Simulation summary

According to DFT (r2SCAN), Ir2Rh3Ag (P3m1) (+1.5% uniaxial strain along [0001], other dimensions held) has a ⟨d_NN⟩ of 2.690 Å, a shortest Rh–neighbor distance in the first coordination shell of 2.673 Å and a maximum distance from Rh to its first-shell neighbors of 2.918 Å.

According to DFT-PBEsol, ZrGaZn2 (I4/mmm) has a DOS within ~0.2 eV of E_F of 0.541 states/eV per atom and a ⟨v_F⟩ of 5.666 10⁵ m/s.

According to DFT-PBEsol, Cu₄V₃Ta (Pmm2, #25) has a volume per atom of 12.9 Å^3/atom.

At the PET-OMat-S (machine-learned potential) level, ZnAg₂La₄Mg (R3̄m, #166) (+1% [0001] uniaxial strain) shows an E(ε) − E(0) of 0.556 meV per atom and an axial stress under uniaxial loading (tensile positive) of 0.611 GPa.

At the SCAN+rVV10 level, PtSn₂WS₈ (P2/m, #10) shows a DOS within ~0.4 eV of E_F of 0.223 states/eV per atom.

According to PET-OMat-S (machine-learned potential), Cu₄BaP₂ (R3̄m, #166) (remark: without LO-TO splitting) has a highest optical phonon frequency at Γ of 300 cm-1.

At the SG4 level, Pb₂CoMn₃V₂ (R3m, #160) shows a volume per atom of 13.6 Å^3/atom.

At the HSE06+BSE level, C₄H₁₂F₄O₂Te₂Pb₂ (P1̄, #2) (at 4.5 gigapascals) shows a binding energy of the lowest Q = 0 exciton of 0.646 eV, a lowest optically allowed excitonic transition energy of 3.523 eV and a refractive index at 589 nm including excitonic effects of 2.134.